crystal & space group & functional & incompressibility [GPa] \\
\hline
HfMgO₄Zn & P4₁22 & r²SCAN & 156 \\